HSE06 gives an O vacancy with added N near the interface of amorphous HfO2 on amorphous InGaZn4O7 (0.2 Å into the amorphous HfO2 from interface 1) (remark: one site in one model; includes a wider rearrangement of the stack; this method missed its lab check) a thermodynamic transition level ε(+3/+2) relative to the valence band maximum of amorphous InGaZn₄O₇ of 1.02 eV.
HISS predicts that defect complex V_O + 2 H near the heterointerface of an amorphous Al₂O₃ film on amorphous InGaZn₄O₇ (2.2 Å into the amorphous InGaZn4O7 from interface 1) (remark: one site in one model; the passivant doesn't stay bonded at the defect; includes a wider rearrangement of the stack; the same calculation in HSE06 missed its lab check) has a thermodynamic transition level ε(+4/+2) relative to the valence band maximum of amorphous InGaZn₄O₇ of 2.35 eV.